Calculated properties

ordered CdS0.6Te0.4 (space group Imm2) | HSE06 | ΔH_f -0.7 eV per atom
HgSbTe2 (space group Amm2) | PET-MAD-S 1.6 (machine-learned potential) | volume per atom 30 Å3/atom